{"formula": "TiRh5Ga4", "sg": "P4/mmm", "case": "(110) surface, 8.3 Å film", "xc": "HSE12s", "computed E_gap [eV]": 0.00}
{"formula": "BaCaPb", "sg": "P4/nmm", "case": "(101) surface, 4.4 Å film", "xc": "HSE", "computed E_gap [eV]": 0.40}
{"formula": "BaNCOI", "sg": "No. 62", "case": "(0 0 1) surface plane, t_film = 5.9 Å", "xc": "HSE", "computed E_gap [eV]": 5.29}
{"formula": "Hg2MgZn3SSe5", "sg": "No. 8", "xc": "HSE12", "computed E_gap [eV]": 1.87}
{"formula": "Au5Cu4Ge", "sg": "No. 123", "case": "(1 0 1) surface plane, t_film = 12.2 Å", "xc": "vdW-DF", "computed E_gap [eV]": 0.00}
{"formula": "MnTe2", "sg": "No. 164", "case": "two-dimensional crystal, N = 3 layers", "xc": "r2SCAN+rVV10", "computed E_gap [eV]": 0.00}
{"formula": "Ta2NbAsP2", "sg": "No. 38", "xc": "r²SCAN", "computed E_gap [eV]": 0.00}
{"formula": "Ca8CuNi3", "sg": "No. 6", "xc": "GGA-PBEsol", "computed E_gap [eV]": 0.00}
{"formula": "Hf3TaNb2C6", "sg": "C2/m", "case": "(010) surface, 9.6 Å film", "xc": "r²SCAN", "computed E_gap [eV]": 0.00}
{"formula": "ordered GeS0.25Se0.5Te0.25", "sg": "No. 6", "case": "two-dimensional crystal, N = 2 layers", "xc": "HSE", "computed E_gap [eV]": 1.59}
{"formula": "BaAg2GaGe", "case": "film with its surfaces parallel to the (100) planes, about 9 Å thick, orientation given in the ordered crystal's axes, with gold in place of the outermost silver", "xc": "mTASK", "computed E_gap [eV]": 0.00}
{"formula": "BaO", "sg": "No. 194", "case": "(10-10) surface plane, t_film = 15.6 Å", "xc": "HSEsol", "computed E_gap [eV]": 2.68, "experimental value": "bulk BaO (Fm-3m): band gap 4.2 eV (single crystal)"}